Computed values

Mo4S6TeSe, two-dimensional crystal by WC (remark: doubtful: it includes the strain energy of another functional's geometry) => ΔE_mix vs. isostructural 2D Mo2S3Se and 2D Mo2S3Te -1.954 meV atom⁻¹